MS-PBEl run on SrY₂Al₉ (space group R3̄m), neutral missing Sr atom, pure-element reservoirs, 48-atom supercell (remark: doubtful: it includes the strain energy of another functional's geometry) finished: defect formation enthalpy ΔH_f = 1.64 eV
r²SCAN run on Pd₂Sn₄Sb (space group R3̄m) finished: heat of formation = -0.22 eV/atom
LDA run on LiFeCl₄(100) surface (space group I4̄), 11.1 Å thick layer finished: magnetization M = 0.83 μB per atom
r²SCAN run on Tl₅Br₃I₂ (space group C2/m), neutral missing Br atom (6-fold site), periodic cell with 30 atoms finished: mean outward displacement of first-shell atoms from the defect site = -0.160 angstrom, maximum host-atom displacement Δr_max = 0.272 angstrom
PBEsol run on Co₅Te₆ (space group R3̄) finished: V/N = 18.1 Å³ per atom
r2SCAN+D4 run on Ba₄SiCl₄ (space group C2/m), K incorporated on the Ba sublattice (next to 4 Cl and 2 Si), 1 out of 12 (remark: doubtful) finished: ΔE_sub = 1.10 eV
r²SCAN run on Nb₅WC₂N₄ (space group P3m1), neutral missing C atom (next to 6 Nb), pure-element reservoirs, 48-atom supercell finished: defect formation enthalpy ΔH_f = 2.11 eV
r²SCAN run on NaIn₂GaI₄ (space group P2/m), neutral Na on the Ga site, periodic cell with 32 atoms finished: mean outward displacement of first-shell atoms from the defect site = -0.048 angstrom, maximum host-atom displacement Δr_max = 0.054 angstrom